Calculations on thermal ALD of Ir on Ir(111) from Ir(CH2CHCH2)3, then O2, then NH3 (doses: 10 Pa for 2 s then 100 Pa for 10 s then 100 Pa for 10 s, with 5 s purges) with a mean-field microkinetic model on optB88-vdW//rev-vdW-DF2 (worse than guessing on published processes) (remark: this model missed its lab check; the precursor already loosens a ligand as it lands; the model has no sink for the precursor's carbon, so any that stays limits growth; self-limited growth; the cycles swing, perhaps falsely, and their mean is taken) yield a net Ir atom uptake per ALD cycle at 200 °C of 1.5 atoms/nm².